First-principles data

LiRhZn (Pm) by HSE06 → calculated band gap 0.00 eV
GeSi7 (R-3m), under +0.8% of biaxial strain in the (0001) plane ({111} on the underlying cubic axes) by SCAN+rVV10 → mean density of states in a window of roughly ±0.4 eV centred on EF 0.441 states/eV per atom
O₃PbSn (R3c) by LDA → ΔHf -1.72 eV/atom
Na3Sr3La3O2F16 (P1), middle pair by HISS (remark: doubtful) → calculated max. energy gap near EF 4.938 eV
AuHf₂NZr (P4/mmm) by HSE06 → mean density of states in a window of roughly ±0.4 eV centred on EF 0.416 states/eV per atom, VRH shear modulus G 100.1 GPa, Hill Young's modulus EH 253.5 GPa, mixing energy relative to Hf₃AuN and Zr₃AuN in the Pm3̄m structure -2.473 meV atom⁻¹, Hill-averaged Poisson ratio 0.266, isotropic aggregate VP 4.953 km/s
Zn2InAl2 (I4/mmm), (100) surface, 7.9 Å film by r²SCAN → work function 4.48 eV
BaRu₂Sb₂ (Fmmm) by PBEsol (remark: doubtful: it relaxed to a cell whose proportions differ from the given one's by over 8%) → mean density of states in a window of roughly ±0.4 eV centred on EF 0.450 states/eV per atom
InGaSn2 (P4/mmm), Cd substituting for Ga, 1 in 8 by HSEsol (remark: doubtful: the cells may differ in a second way, such as a distortion that only some of them made, so their differences needn't come from the stated change) → mean density of states in a window of roughly ±0.4 eV centred on EF 0.413 states/eV per atom
AlH₆LiRb₂ (Fm3̄m), (110) face, thickness t = 11.3 Å by HISS (remark: doubtful: it includes the strain energy of another functional's geometry) → surface formation energy 0.35 J/m²
Ge₅Si (P2₁/m), (100) face, slab thickness 13.8 Å, H-passivated by HSE06 → calculated band gap 1.41 eV
Ta₂W₃ (P4/mmm), (110) face, thickness t = 9.0 Å by PBEsol → surface formation energy 3.24 J/m²
YInI6, sheet by mTASK → calculated max. energy gap near EF 2.959 eV, calculated occupied-unoccupied gap 2.959 eV